Simulation summary

| Compound | Theory | Remark | ΔE_rxn (species adsorbed separately) [eV] |
|---|---|---|---|
| reaction Mo((CH3)3CNH)(NH3)* → Mo((CH3)3CN)(NH3)* + H* on Mo/N-terminated β-Mo2N(001) | rev-vdW-DF2 | this method puts whole depositions too far uphill | -0.22 |